Formula	Space group	Case	Method	Workfunction [eV]
Pb	-	(0001) film, about 12 Å thick	PBEsol	3.81
orthorhombic TiSi(010) surface	Cmmm, no. 65	12.7-Å-thick slab	PBE	3.57
orthorhombic Cs2ZrPAs(100) surface	Immm, no. 71	10.4-Å-thick slab	optB88-vdW	3.07
half-Heusler ScAuSn(110) surface	-	11.5-Å-thick slab	LDA	4.14